formula, case, method, zero-point correction to the activation barrier from the adsorbed state [eV], ΔZPE of the transition state relative to the separated reactants [eV], ZPE correction to the co-adsorption energy of the two molecules in the pre-reaction state [eV], ZPVE correction to ΔE_rxn (separated products relative to separated reactants) [eV]
(111) surface of silicon with one H atop every top-layer Si atom, "etch step (*Si)3SiH + HF(g) + NH3(g) → (*Si)3SiF + H2(g) + NH3(g) (HF replacing H, with NH3 as the proton's relay), 1.15 nm² cell", r²SCAN+rVV10, 0.06, 0.21, 0.15, -0.12